An N atom (in C9H24HfN3; bonded to 2 C and Hf; accepting an H bond from O; one of 3 alike) of the adsorbed product of the step O-H* + Hf(NEtMe)4 → O-Hf(NEtMe)3* + HNEtMe on hydroxylated (0001) surface of hexagonal La2O3 with 10.0 OH groups per nm² (adsorbed at a surface density of 0.83 × 10¹⁴ per cm²) was studied in r²SCAN ΔSCF on r²SCAN+rVV10 geometries (remark: not checked against measurements; one of several forms of this termination; the surface is metastable, as it has a lower form; the product may have lower forms), where its initial-state part of the N 1s shift (relative to N bonded to 2 C and Hf in gaseous Hf(NEtMe)4) equals -0.76 eV. Within r²SCAN ΔSCF on r²SCAN+rVV10 geometries, an N atom (bonded to 2 C and Hf) of intact adsorbed HfCp(NMe2)3 on clean (001)-oriented C54 TiSi2 surface (adsorbed at a surface density of 0.64 × 10¹⁴ per cm²) (remark: not checked against measurements; the thin slab distorts; the surface is metastable, as it has a lower form; partly dissociated, with a bond stretched by over 18%; at best metastable, as a reacted form is lower) is found to have an initial-state part of the N 1s shift (relative to N bonded to 2 C and Hf in gaseous HfCp(NMe2)3, a mean over 3 such atoms, after adding the adsorbate-free surface's work function) of 0.67 eV. An N atom (bonded to 2 Al at 1.84 to 1.96 Å and 2 Ga at 1.90 to 1.91 Å; 4.6 Å from the defect's centre; 1.3 Å into the Al0.25Ga0.75N from the interface at the N face (000-1) of Al0.25Ga0.75N) at an N vacancy (charge +2; spin moment 1 μB; 5.8 Å into the Al0.25Ga0.75N from the interface at the N face (000-1) of Al0.25Ga0.75N) in a stack of Si3N4/Al0.25Ga0.75N (polar faces) was studied in PBEsol ΔSCF on HSE06 geometries (remark: atoms' shifts narrowly missed their lab check; one small model of the interface), where its initial-state part of the N 1s shift (relative to the mean line inside the Al0.25Ga0.75N without the defect) equals 0.11 eV and its final-state (screening) part of the N 1s shift (relative to the mean line inside the Al0.25Ga0.75N without the defect) equals 0.22 eV. Within r²SCAN ΔSCF on r²SCAN+rVV10 geometries, an N atom (bonded to 2 C and Si; one of 3 alike) of intact adsorbed SiH(NMe2)3 on pristine Co(0001) (adsorbed at a surface density of 1.19 × 10¹⁴ per cm²) (remark: not checked against measurements; at best metastable, as a reacted form is lower) is found to have an initial-state part of the N 1s shift (relative to N bonded to 2 C and Si in gaseous SiH(NMe2)3, after adding the adsorbate-free surface's work function) of 1.86 eV.